Computed values

a-SiO₂ with 4.1 F atoms/nm², etch step (*O)3SiF + HCl(g) → (*O)2SiClF + *OH (HCl breaking the Si-O back bond), site: Si, initial bonds: F 1.56 Å, O 1.61 Å, O 1.62 Å, O 1.64 Å, bond broken: 1.64 Å, cell area: 1.45 nm² | HSE06-D3(BJ)//r2SCAN+rVV10 with a CCSD(T) cluster correction (remark: r2SCAN+rVV10 missed its lab check on barriers; one patch of a glass that a learned potential made; one site of one small amorphous model; the surface is metastable, as it has a lower form) | activation energy from the adsorbed state: 1.75 eV | transition-state energy relative to the separated reactants: 1.45 eV | activation energy of the reverse reaction: 2.06 eV | overall barrier height (largest energy of any state relative to any preceding state): 1.75 eV